Calculated properties

At the r2SCAN level, P migration by the interstitial mechanism in zinc-blende GaAs (F-43m) (path: the lowest for long-range travel, charge -1) (remark: it may have changed its form; this method missed its lab check) shows a migration energy at +2% biaxial strain in the (001) plane for the most favorable orientation of 0.900 eV.